Computed values

Crystal, Case, Theory, Remark, Result
amorphous InGaZnO₄ quenched at 3 K/ps, "O atom (bonded to 2 In and 1 Ga at 1.85 to 2.13 Å), undefected host, quenched structure no. 8", LAK on r2SCAN geometries, such values missed their lab check; a learned potential made the glass, electric quadrupole coupling constant C_Q of the O-17 nucleus 2.86 MHz
amorphous Ga2O3, "O atom (bonded to 3 Ga; 2.55 Å from the defect) at an O vacancy holding one H (charge -1; as H on metal; the missing O was bonded to 3 Ga; nearest metals Ga at 1.8 Å, Ga at 1.9 Å, Ga at 2.4 Å, Ga at 3.3 Å and Ga at 3.6 Å)", LAK on r2SCAN geometries, "such values missed their lab check; a learned potential made the glass; metals trap two of the electrons, and in HSE06 such forms are almost never as stable as charge +1", electric quadrupole coupling constant C_Q of the O-17 nucleus 4.08 MHz
amorphous phase of In-Ga-Zn-O with 2:1:2 cation stoichiometry, "O atom (bonded to 1 In and 3 Zn; 3.42 Å from the defect) at interstitial H (charge -1; as H on metal; nearest metals In at 1.9 Å, In at 2.0 Å, Zn at 3.1 Å, Zn at 3.3 Å and Zn at 3.5 Å)", r2SCAN meta-GGA, such values missed their lab check; a learned potential made the glass; usually not the lowest form at this charge; includes a lasting rearrangement of the glass, electric quadrupole coupling constant C_Q of the O-17 nucleus -2.62 MHz; electric-field-gradient (EFG) asymmetry η 0.86
a-In₂O₃, "O atom (bonded to 3 In; 3.96 Å from the defect) at interstitial H (charge -1; as a hydroxyl; nearest metals In at 2.6 Å, In at 2.7 Å, In at 3.0 Å, In at 3.1 Å and In at 3.2 Å)", LAK on r2SCAN geometries, "such values missed their lab check; a learned potential made the glass; it may ionize in a larger cell; metals trap two of the electrons, and in HSE06 such forms are almost never as stable as charge +1; includes a lasting rearrangement of the glass", electric quadrupole coupling constant C_Q of the O-17 nucleus 4.96 MHz
amorphous phase of In-Ga-Zn-O with 4:2:3 cation stoichiometry, "O atom (bonded to 3 In and 1 Zn; 3.63 Å from the defect) at an O vacancy holding one H (charge -1; as H on metal; the missing O was bonded to 2 In and 2 Ga; nearest metals In at 1.5 Å, Zn at 1.7 Å, In at 2.3 Å, Ga at 2.8 Å and Ga at 3.7 Å)", HSE06 on r2SCAN geometries, "such values missed their lab check; a learned potential made the glass; metals trap two of the electrons, and in HSE06 such forms are almost never as stable as charge +1", electric quadrupole coupling constant C_Q of the O-17 nucleus 2.43 MHz